First-principles data

DFT-r2SCAN gives HfNbO4 (hafnium niobium oxide) [I41md] a maximum local magnetic moment of 0.45 μB, a μ_0M_s of 0.00 T and a magnetic energy difference ΔE = E_other − EFM (lowest-energy other order) of -10 meV per magnetic atom.
DFT-r2SCAN gives intermetallic Co19Ir5 [R-3m] a magnetization M of 0.0 Bohr magnetons per atom.
DFT-PBEsol gives CaLa6ThC10 (calcium lanthanum thorium carbide) [P2/m] a magnetization M of 0.0 Bohr magnetons per atom.
DFT-r2SCAN predicts that cubic perovskite cesium calcium fluoride has a volume of 18 Å³/atom.
DFT-r2SCAN predicts that a (101)-oriented surface of NaZn2AlTe4 (sodium zinc aluminum telluride) [I-4] has a surface formation energy of 0.3 J m-2.
DFT-r2SCAN predicts that As2 Cd4 Cs5 I3 Te2 [P4/mmm] has a rigidity modulus of 11 GPa and an elastic modulus of 26 GPa.
DFT-r2SCAN gives intermetallic Ga2SnBi2(116) surface [I4/mmm] (remark: on (116), next to Ga) an activation barrier Ea for H2O(ads) dissociation calculated with the r2SCAN functional of 0.82 eV, a dissociative adsorption barrier of gas-phase H2O (r2SCAN) of 0.67 eV, an adsorption energy ΔE_ads of H2O dissociated into neighboring fragments, calculated with r2SCAN of 0.02 eV and a transition-state (TS) energy for H2O splitting at the r2SCAN level of 0.67 eV.
DFT-r2SCAN gives La16TbIr15O48 (lanthanum terbium iridium oxide) [P-1] a bulk elastic modulus of 197 GPa.
DFT-HSE06 predicts that Ag1 Al1 Ge2 S4 [P21/c] has a calculated smallest direct gap of 2.78 eV and a calculated SOC-corrected band gap of 2.56 eV.
DFT-r2SCAN gives BaYGaTaN3 [P21/m] a γ (most stable face and termination) of 0.43 J m-2 and a work function ϕ of the energetically favoured termination of the easiest-to-form crystal face of 0.86 eV.
r2SCAN+rVV10 gives the (001) surface of anti-Ruddlesden-Popper Sr4P2O [I4/mmm] an ionization potential of 3.2 eV.
B3LYP gives Cu27 Lu1 O28 Pd1 Sr13 [P1] a D_calc of 5.43 g/cm³ and an energy above the convex hull of competing phases of 28 meV atom⁻¹.
DFT-r2SCAN predicts that Er2NiRuSn2SiTe [P4/nmm] (remark: 4f levels left out) has a calculated band gap of 0.0 eV.
DFT-r2SCAN predicts that KCdVO4 (potassium cadmium vanadium oxide) [Cmcm] has a rigidity modulus of 30 GPa and an elastic modulus of 79 GPa.
DFT-HSE06 predicts that NaTbS2 (sodium terbium sulfide) [Fd-3m] (remark: 4f levels left out) has a calculated band gap of 3.0 eV.
DFT-r2SCAN predicts that intermetallic V6ReFe(101) surface [I4/mmm] has a workfunction of 4.1 eV.